DFT results

Crystal & Symmetry & Case & Functional & Remark & Result \\
\hline
a-HfO₂ with a surface OH coverage of 6.7 per nm² & - & trimethylaluminium adsorbed, slab cell with a surface area of 1.19 nm² & r²SCAN+rVV10 & one patch of a glass that a learned potential made & Δμ per cell on adsorption (positive for positive end outward) -0.27 e Å; zero-point energy correction to the adsorption energy 0.09 eV; adsorption entropy ΔS_ads at 250 °C and 1 bar, harmonic approximation -210 J/(mol K) \\
reaction ScCl₂* + H* → ScCl* + HCl* on the Al/Sc-terminated Al₃Sc(111) surface & - & - & rev-vdW-DF2 & this method puts whole depositions too far uphill & reaction energy E_rxn, non-interacting separate adsorbates 2.67 eV \\
conversion of adsorbed CH₂C(N)CH₂O and adsorbed oxygen into adsorbed CH₂C(N)CHO and adsorbed OH on Cu(111) & - & - & harmonic transition-state theory on r²SCAN+rVV10//rev-vdW-DF2 & the same calculation in rev-vdW-DF2 missed its lab check on barriers & log10 k_fwd (s⁻¹ per site, unit coverages) at 200 °C 1.3; log10 k_fwd (s⁻¹ per site, unit coverages) at 300 °C 3.3; log10 k_fwd (s⁻¹ per site, unit coverages) at 400 °C 4.7; common logarithm of the rate constant of the back reaction in s⁻¹ per site, at 300 °C and unit coverages -1.0 \\
amorphous multicomponent oxide with In, Ga and Zn cations in a mole ratio of 10:1:1 & - & Zn atom (bonded to 5 O at 1.91 to 2.43 Å), quenched structure 2, no defects & HSE06 on r²SCAN geometries & such values missed their lab check; a learned potential made the glass; the sign means little, as η is near 1 & zinc-67 quadrupolar coupling C_Q 20.8 MHz \\
HCOOH adsorbed on Mo(111) & - & - & detailed balance with unit sticking on RPBE//rev-vdW-DF2 & the same calculation in rev-vdW-DF2 missed its lab check on binding energies & log10 k_des(200 °C) in s⁻¹ 7.7; log10 k_des(300 °C) in s⁻¹ 9.3; log10 k_des(400 °C) in s⁻¹ 10.4 \\
α-cristobalite SiO₂(101) at a hydroxyl coverage of 4.9 nm⁻² (one OH per silanol Si) & - & reaction O-GaMe2* + NH2 → O-GaMe(CH2)* + NH3 (hydrogen abstraction by a radical; following O-H* + GaMe3 → O-GaMe2* + CH4; the grafted Ga is bonded to one O and one OH of the surface), lateral cell size 1.63 nm² & transition-state theory on r²SCAN+rVV10 & not checked against measurements; a lower path may exist; depends by tenths of an eV on whether the radical is hydrogen-bonded; depends on whether the radical takes a hydrogen bond & base-10 log of the elementary-step rate constant, in s⁻¹, from the adsorbed initial state at 300 °C 7.5; base-10 log of the elementary-step rate constant, in s⁻¹, from the adsorbed initial state at 400 °C 8.2 \\
gas-phase ion-pair formation e⁻ + MgCl(OSiMe3) → MgCl⁻ + OSiMe3⁺ (rearranged) + e⁻ & - & - & B2GP-PLYP-D3(BJ)//ωB97X-D3(BJ) & not checked against measurements & Eth (thermochemical, 0 K) 9.40 eV \\
reaction Pt(MeCp)(CH3)3* → Pt(MeCp)(CH2)(CH3)2* + H* on Pt(111) & - & - & RPBE//rev-vdW-DF2 & - & transition-state energy referenced to the vapour-phase reactant 1.03 eV \\
bromellite (BeO) & - & lithium at an interstitial site (Liᵢ) & HSE06 & a lower state may be missing; this method missed its lab check on levels & emission FWHM at 300 K for hole capture in charge state 0 1.26 eV \\
an extra Au atom in amorphous Ta75Si25 & - & relaxed from the largest voids, mean over sites & r²SCAN & a learned potential made the glass & Bader partial charge of gold at rest, not at the saddle point -1.60 e; volume of the Bader basin of Au at its resting site 20.9 Å3; magnetic moment of Au at rest (not at a saddle point) 0.0 μB; relaxed NN distance around Au 2.46 angstrom \\
amorphous multicomponent oxide with In, Ga and Zn cations in a mole ratio of 2:1:2 & - & 28 In atoms, quenched structure 3, no defects & LAK on r²SCAN geometries & such values missed their lab check, which had only other elements; a learned potential made the glass & mean abs(C_Q) of In-115 over all sites 192 MHz; average magnitude of C_Q(¹¹⁵In) for the 13 In atoms bonded to 5 O 208 MHz; average magnitude of C_Q(¹¹⁵In) for the 15 In atoms bonded to 6 O 178 MHz \\
beta-Si₃N₄ (0001) with 6.0 OH and 6.0 NH groups per nm² & - & reaction O-H* + Mo(NMe2)4 → O-Mo(NMe2)3* + HNMe2 (Mo(NMe2)4 = tetrakis(dimethylamido)molybdenum), 10 Pa gas pressure, 1.50 nm² cell & transition-state theory on r²SCAN+rVV10 & this method missed its lab check on sticking probabilities; from a constrained structure, not a true saddle; the slab has a lower form; with estimated vibrations & log10(r_net / s⁻¹) per site at 150 °C, competing reactions neglected 0.1; log10(r_net / s⁻¹) per site at 250 °C, competing reactions neglected -0.7; log10(r_net / s⁻¹) per site at 350 °C, competing reactions neglected -1.2; log10(r_net / s⁻¹) per site at 450 °C, competing reactions neglected -1.6 \\
Ru(0001) (clean surface) & - & reaction HfCl4 → HfCl3* + Cl* at a full inhibitor layer of pyridine (bound by pyridine → pyridine*; 2.5 per nm²), less one molecule per cell,, slab cell with a surface area of 1.57 nm² & r²SCAN+rVV10 & not checked against measurements; the inhibitors move aside, over an unknown barrier & ΔE, separated reactants → adsorbed products -3.12 eV \\
HBr adsorbed on amorphous InGaZnO4 with 6.9 OH per nm² & - & coverage 0.86 per nm², intact & r²SCAN+rVV10 & one small patch, and a learned potential made the glass; the surface is metastable, as it has a lower form; at best metastable, as a reacted form is lower in r2SCAN+rVV10 & net Bader charge of the adsorbate -0.03 e; vacuum level shift upon adsorption 0.23 eV \\
W(CH3)3 adsorbed on Si-terminated tetragonal WSi2(112) & - & - & rev-vdW-DF2 & some starts fell apart, so it may be short-lived & minimum adsorbate–surface W–Si distance 2.49 angstrom; shortest adsorbate-surface W-W bond length 2.51 angstrom; minimum adsorbate–surface C–Si distance 1.96 angstrom; largest W-C bond length inside the adsorbate 2.60 angstrom; d(W–H) in the adsorbate 2.14 angstrom \\
amorphous indium-gallium oxide (2:1 In:Ga) & - & O atom (neighbours Ga at 1.90 Å (which has 4 O), In at 2.09 Å (5 O), Ga at 2.15 Å (4 O), In at 2.48 Å (6 O); 2.28 Å from the defect) at an O vacancy (charge +1; the missing O was bonded to 2 In and 2 Ga; nearest metals Ga at 1.8 Å, Ga at 1.9 Å, In at 2.6 Å, In at 2.9 Å and Ga at 3.4 Å) & r²SCAN & not checked against measurements; a learned potential made the glass; this form is never the stable one in HSE06 & isotropic component of the ¹⁷O hyperfine tensor -51.3 MHz; oxygen-17 principal hyperfine parameter A of smallest magnitude -39.9 MHz; principal ¹⁷O hyperfine coupling constant of intermediate magnitude -40.0 MHz; ¹⁷O hyperfine principal value (largest in magnitude) -74.1 MHz \\
gas-phase reaction Te(NEt2)2 + H2O → Te(NEt2)(OH) + HNEt2 & - & - & PBE0-D3(BJ) & not checked against measurements & heat of reaction at 298 K (ΔH, negative if exothermic) 1.1 kJ/mol; reaction entropy at 298 K and 1 bar 39 J/(mol K) \\
gas-phase dissociative electron attachment e⁻ + AlCl2(hfac) → AlCl2 + hfac⁻ & - & hfac: hexafluoroacetylacetonato & r²SCAN-D4//ωB97X-D3(BJ) & not checked against measurements & Eth (thermochemical, 0 K) 1.78 eV \\
hafnon (HfSiO₄) & - & substitutional fluorine impurity at the oxygen site (FO), charge 0, spin 1/2, about Cs symmetry, nucleus: O with 1 Si at 1.62 Å and 2 Hf at 2.10 to 2.30 Å, 1.62 Å from the atom with the most spin, mean of 2 alike & r²SCAN on HSE06 geometries & this charge is never the stable one & net spin within the atom's Voronoi cell 0.051 electrons \\
gas-phase dissociative ionization e⁻ + P(NMe2)3 → P(NMe2)2⁺ + NMe2 + 2 e⁻ & - & - & PBE0-D3(BJ)//ωB97X-D3(BJ) & not checked against measurements & Eth (thermochemical, 0 K) 8.33 eV \\
IrSi & Pnma & vacancy-mediated Si self-diffusion jump, 2.71 Å hop along (-0.36, -0.5, -0.13) in fractional coordinates & PBEsol + a wind-force scattering model & the same calculation in r2SCAN missed its lab check; the crystal distorts easily, so it may depend on the cell; may depend on the cell's size; its sign is often wrong in transition metals & K (= Z*w·ρ, j ∥ jump direction, negative along the electron flow) 325 μΩ cm \\
amorphous multicomponent oxide with In, Ga and Zn cations in a mole ratio of 1:3:2 & - & Ga atom (bonded to 4 O; 3.63 Å from the defect) at interstitial H (charge -1; as a hydroxyl; nearest metals Ga at 2.4 Å, Zn at 2.6 Å, In at 3.0 Å, Ga at 3.1 Å and Zn at 3.3 Å) & r²SCAN & not checked against measurements; a learned potential made the glass; metals trap two of the electrons, and in HSE06 such forms are almost never as stable as charge +1; includes a lasting rearrangement of the glass; without the cell's charged background, about 0.2 eV higher per unit of positive charge; with the core hole its sign may differ & Ga 1s binding energy shift in the initial-state approximation, relative to the Ga mean in the pristine film -0.02 eV; ΔEB(Ga 1s, initial state) with respect to the same site in the defect-free cell 0.13 eV \\
NH3 adsorbed on bare NiSi(010), in the setting Pnma, whose b is the shortest axis & - & coverage 0.89 per nm², intact & r²SCAN+rVV10 & the thin slab distorts; the surface is metastable, as it has a lower form & shortest N-Si bond length between adsorbate and surface 1.95 angstrom; largest change in d(N–H) from the free to the adsorbed molecule 0.010 angstrom \\
diamond-cubic Ge & - & copper on a lattice site (CuGe), M_tot = 1 μ_B at q = -2, M_tot = 0 μ_B at q = -3 & HISS & such barriers missed their lab check, and real ones can be far lower & classical barrier to electron trapping by the defect in charge state -2, from configuration-coordinate curves 0.12 eV; Marcus barrier for conduction-band electron capture by the -2 charge state 0.11 eV; Marcus-theory energy barrier to hole capture, initial charge -3 0.92 eV \\